DFT results

Within GGA-PBEsol, rhodium cluster containing 5 atoms on alpha-cristobalite SiO2(101), single silanol density 4.9 per nm² (lowest form found, unreacted with the surface) (remark: the same calculation in r2SCAN+rVV10 missed its lab check; may include a change of the surface itself; rests on an intact structure that is metastable against reacting with the surface; a cluster changed between flat and heaped in this method) is found to have an energy released per atom when isolated adatoms aggregate into the cluster (positive if exothermic) of 1.91 eV, a dissociation energy for loss of one atom as an isolated adatom of 2.71 eV, an energy per atom above the bulk-metal reference of 2.93 eV and a binding energy per atom relative to free atoms (positive = bound) of 3.75 eV. Within r2SCAN+rVV10, a supported Cu_2 cluster on bare ZrN(100) (lowest form found, unreacted with the surface) (remark: this method missed its lab check) is found to have an energy released per atom when isolated adatoms aggregate into the cluster (positive if exothermic) of 0.37 eV, a dissociation energy for loss of one atom as an isolated adatom of 0.74 eV, an energy per atom above the bulk-metal reference of 1.29 eV and a binding energy per atom relative to free atoms (positive = bound) of 2.85 eV.